Calculated properties

Compound & Symmetry & Functional & Calculated least direct gap [eV] \\
\hline
Zr2WSn & F-43m & hybrid DFT (HSE06) & 0.07 \\